According to transition-state theory on RPBE with r²SCAN+rVV10's prefactor, a single In adatom at a close-packed step of Cu(100) (remark: the same calculation in r2SCAN+rVV10 missed its lab check on barriers) has a rate constant k(25 °C) per path for descent of the step by hopping of 1.2e+07 s⁻¹, a rate constant k(100 °C) per path for descent of the step by hopping of 1.3e+08 s⁻¹, a rate constant k(250 °C) per path for descent of the step by hopping of 2.1e+09 s⁻¹ and a rate constant k(400 °C) per path for descent of the step by hopping of 9.5e+09 s⁻¹.